Computed values

## zircon-type NbBO4
PBEsol, quasi-harmonic to first order results
average linear thermal expansion coefficient at 300 K (PBEsol): 3.3 10⁻⁶/K
linear thermal expansivity α averaged from 300 K to 1000 K using the PBEsol functional: 4.8 10⁻⁶/K
average Grüneisen parameter at 300 K (PBEsol): 0.89

## Li3Tl2Pb (P-3m1)
PBEsol, quasi-harmonic to first order results
average linear thermal expansion coefficient at 300 K (PBEsol): 34.6 10⁻⁶/K
average Grüneisen parameter at 300 K (PBEsol): 1.73
(∂P/∂T)_V at 300 K from PBEsol: 3.27 MPa/K

## NdAlSi (I4_1md)
PBEsol, quasi-harmonic to first order results
average linear thermal expansion coefficient at 300 K (PBEsol): 9.7 10⁻⁶/K
linear thermal expansivity α averaged from 300 K to 1000 K using the PBEsol functional: 10.5 10⁻⁶/K
average Grüneisen parameter at 300 K (PBEsol): 1.45

## Tb2HgTl3 (Cmmm)
PBEsol, quasi-harmonic to first order results
average linear thermal expansion coefficient at 300 K (PBEsol): 19.0 10⁻⁶/K
average Grüneisen parameter at 300 K (PBEsol): 2.07
(∂P/∂T)_V at 300 K from PBEsol: 3.40 MPa/K

## CuZr2Se4 (Fd-3m)
PBEsol, quasi-harmonic to first order results
average linear thermal expansion coefficient at 300 K (PBEsol): 8.6 10⁻⁶/K
linear thermal expansivity α averaged from 300 K to 1000 K using the PBEsol functional: 9.2 10⁻⁶/K
average Grüneisen parameter at 300 K (PBEsol): 1.21
(∂P/∂T)_V at 300 K from PBEsol: 2.15 MPa/K

## Nd3Gd(BO3)4 (Pm)
PBEsol, quasi-harmonic to first order results
average linear thermal expansion coefficient at 300 K (PBEsol): 14.1 10⁻⁶/K
linear thermal expansivity α averaged from 300 K to 1000 K using the PBEsol functional: 15.3 10⁻⁶/K
average Grüneisen parameter at 300 K (PBEsol): 2.00
(∂P/∂T)_V at 300 K from PBEsol: 4.88 MPa/K

## KW2O6 (P4/mmm)
PBEsol, quasi-harmonic to first order results
average linear thermal expansion coefficient at 300 K (PBEsol): 3.9 10⁻⁶/K
linear thermal expansivity α averaged from 300 K to 1000 K using the PBEsol functional: 5.1 10⁻⁶/K
average Grüneisen parameter at 300 K (PBEsol): 1.08
(∂P/∂T)_V at 300 K from PBEsol: 2.69 MPa/K

## GaGe3Si6 (I-4m2)
PBEsol, quasi-harmonic to first order results
average linear thermal expansion coefficient at 300 K (PBEsol): 3.2 10⁻⁶/K
linear thermal expansivity α averaged from 300 K to 1000 K using the PBEsol functional: 4.0 10⁻⁶/K
average Grüneisen parameter at 300 K (PBEsol): 0.44